First-principles data

α-quartz silicon dioxide, K(i)–Al(Si) center, most stable configuration of each charge state by hybrid DFT (HSE06) (remark: depends on the cell's size; not checked against measurements) -> pressure coefficient of the (+1/0) transition level relative to the valence band maximum 17 meV/GPa, d[E_C − ε(+1/0)]/dP 89 meV/GPa
rhombohedral lanthanum aluminum oxide (R-3c), V(O)–Mg(Al) center, most stable configuration of each charge state by DD-r2SCAN (remark: rough, as the host's stress is far from linear; not checked against measurements) -> pressure coefficient of the (0/-1) transition level relative to the valence band maximum 2 meV/GPa, d[E_C − ε(0/-1)]/dP -11 meV/GPa